First-principles data

With DD-RSH-CAM, we obtain for a tungsten dopant on an aluminum site (W(Al)) in Al3InAs4 (P-43m, no. 215) (an ordered alloy) a photoluminescence linewidth at room temperature for recombination of a valence-band hole with the defect in charge state 0 of 0.24 eV. Calculations on a carbon–hydrogen defect pair (C(O)–H(i)) in monoclinic Ga2O3 (on the O site with 3 Ga neighbours at a mean 1.91 Å, net spin 1 μB at charge +2 and 0 μB at charge +1, in a metastable form at charge +1) with r²SCAN (remark: it has rearranged away from the named sites; one charge is never the lowest (negative U)) yield a ΔQ (+2/+1) of 3.03 amu^½ Å and a maximum atomic displacement between charge states +2 and +1 of 0.54 Å. With DD-PBE0 on HSE06 geometries, we obtain for Sc on Ga's site next to interstitial N in wurtzite GaN (P63mc) (charge 0, spin 1/2, about C1 symmetry, nucleus: Sc with 5 N at 2.01 to 2.16 Å, part of the defect, 2.01 Å from the atom with the most spin) a Voronoi atomic spin population ρ of -0.003 electrons. With rev-vdW-DF2//r2SCAN+rVV10, we obtain for the reaction O-H* + O-SiH3* → (O)2SiH2* + H2 (later ligand exchange; following O-H* + SiH3(NiPr2) → O-SiH3* + HNiPr2; the grafted Si is bonded to two O of the surface) on hydroxylated monoclinic HfO2(-111) surface bearing 2.3 terminal OH and 2.3 bridging OH per nm² (1.31 nm² cell) (remark: not checked against measurements; includes a rearrangement after desorption) a desorption energy E_des of the gaseous product of -0.19 eV. Calculations on Ti on Hf's site next to a vacancy of O in HfSiO4 (I41/amd) (in its lowest form at each charge) with HSE (remark: not checked against measurements) yield a relaxation volume at charge +2, Fermi level at the top of the valence band of -3.2 Å³, a ΔV_rel (q = +2, E_F = E_C) of 4.7 Å³, a dΔE_f/dε for (001) in-plane biaxial strain (positive in tension), q = +2, ε_F = 0 at the VBM of 52 meV/%, a minimum ∂E_form/∂ε over orientations, uniaxial tension along [100] with lateral relaxation, charge state +2, Fermi level at E_v of -84 meV/% and a strain coefficient of the formation energy (tension positive) for uniaxial loading along [100] with free lateral relaxation, most positive over orientations, charge +2, Fermi level at E_V of 134 meV/%. With ωB97M-V/C-PCM//B3LYP-D4, we obtain for rupture of the silicon–oxygen bond of the low-k organosilicate model compound Si(CH3)(OH)2-OSiH3 by the HF2⁻ anion in an aqueous medium (1 further explicit water, etchant at 1 mol/L, associative path) (remark: this method missed its lab check; with so few waters the separated reactants lie too high, so the etchant seems too reactive) a ΔG of the reactant complex vs. separated reactants (25 °C) of 7.4 kJ/mol, a free energy of the Si–F bond-forming transition state TS1 relative to the isolated reactants at 25 °C of 55.4 kJ/mol, a relative Gibbs energy of the intermediate adduct (25 °C, separated reactants taken as zero) of 41.5 kJ/mol, a relative Gibbs energy of TS2 (Si-O cleavage and H transfer, 25 °C, separated reactants = 0) of 51.0 kJ/mol and a ΔG_PC relative to isolated reactants (T = 25 °C) of 8.5 kJ/mol. With RPBE, we obtain for S at the Σ5 (310)[001] symmetric tilt grain boundary in bcc W (one solute atom per 0.79 nm²) (remark: only its sign in r2SCAN was checked against measurements) a Rice-Wang change in work of separation per solute atom, solute at its most stable site on either fracture surface (negative if embrittling) of -3.13 eV. With r2SCAN ΔSCF on r2SCAN+rVV10 geometries, we obtain for a surface In atom (bonded to 5 O, and to Cl of the adsorbate; 1.3 Å below the adsorbate-free surface's top heavy atom) beside reacted HCl (split into Cl (on In) and H (on O)) on OH-terminated bixbyite In2O3(111) with a bridging OH density of 3.4 nm⁻² (coverage 0.56 per nm²) (remark: its lab check passed, but had no case like this; its calibration, in a metal, may not carry over; other products may be lower) an In 3d5/2 binding energy (referenced to the vacuum level of the adsorbate-free surface, calibrated to one measured line) of 448.80 eV. With HSE, we obtain for Cl on O's site next to Ta on Zr's site in monoclinic ZrO2 (P21/c) (in its lowest form at each charge) (remark: not checked against measurements) a (+1/0) donor level above the valence band of 4.57 eV, a pressure dependence of the (+1/0) level above E_V, d(E_T − E_V)/dP of 7 meV/GPa and a shift per unit pressure of the (+1/0) trap depth measured from the conduction band edge, E_C − E_T of -11 meV/GPa. With ωB97M-V/SMD//B3LYP-D4 with no outer waters, we obtain for [PtBr(H2O)3]⁺ dissolved in water (square planar, singlet) a Pt-Br bond order (Wiberg) of 0.62, a lowest Pt–OH2 Wiberg bond index of 0.27 and a greatest Pt–O_w Wiberg index among the water ligands of 0.37. Calculations on SiH3SiHSiH3 adsorbed on Si-terminated MnP-type RhSi(011) (axes b < a < c) precovered with 4.4 PF3 per nm² (1.58 nm² cell) with optB88-vdW//rev-vdW-DF2 (remark: the same calculation in rev-vdW-DF2 missed its lab check on clean surfaces; an adsorbed state may be short-lived; an adsorbate has partly split) yield a weakening of adsorption relative to the clean surface (positive if weaker) of 1.64 eV. Calculations on interstitial H near the interface of ZrO2/SiO2 on Si(001) (1.4 Å into the amorphous ZrO2 from interface 3, the second interface of SiO2 with ZrO2, bonded to 1 O at charge +1, bonded to 2 Zr at charge -1) with HSE (remark: one site in one model; the H stays a proton, with its electrons on the stack's own atoms) yield a total spin magnetic moment (q = 0) of 1 Bohr magnetons, a minimum bond length at the H atom (H–O bond), charge state 0 of 0.973 Å, a q_IAO(H), charge state 0 of 0.38 e and a largest atomic Hirshfeld spin population, on Zr, charge state 0 of 0.56 Bohr magnetons. With LDA, we obtain for Mg/Zr co-substituted wurtzite-type AlN with cation fractions x_Mg = 25% and x_Zr = 25% and the dopants successively filling adjacent cation planes normal to [0001] (stress-free, Al24Mg12Zr12N48 cell, uniform polarization reversal through the layered hexagonal structure) (remark: the same calculation in r2SCAN+rVV10 missed its lab check; real films switch at far lower fields) a forward-switching intrinsic E_c, from the steepest gradient of the energy–polarization path of 8.6 MV/cm and a backward-switching intrinsic E_c, from the steepest gradient of the energy–polarization path of 8.5 MV/cm. With LDA, we obtain for layered hexagonal AlN co-doped with 16.7 cat% Mg and 16.7 cat% Ti, held flat (clamped to the wurtzite phase's (0001) plane at +3% biaxial strain, one quasi-random Al32Mg8Ti8N48 cell) (remark: not checked against measurements) a film energy relative to the wurtzite-type film of 32.7 meV per formula unit. Calculations on a C atom (in a molecule with no bond to the surface; bonded to 3 H and C; one of 6 alike) of intact adsorbed Mo(NtBu)2(NMe2)2 on surface-hydroxylated (0001) α-Al2O3 (areal density of bridging OH = 15.3 nm⁻²) (coverage 0.73 per nm²) with r2SCAN ΔSCF on r2SCAN+rVV10 geometries (remark: its lab check passed, but had no case like this) yield a C 1s binding energy (referenced to the vacuum level of the adsorbate-free surface, calibrated to one measured line) of 289.13 eV. With RPBE//rev-vdW-DF2, we obtain for MoOCl3 on H-precovered Mo(110) (10.7 H/nm²) (1.12 nm² cell) (remark: the same calculation in rev-vdW-DF2 missed its lab check on clean surfaces; it may split as it lands; an adsorbed state may be short-lived) a weakening of adsorption relative to the clean surface (positive if weaker) of 1.14 eV.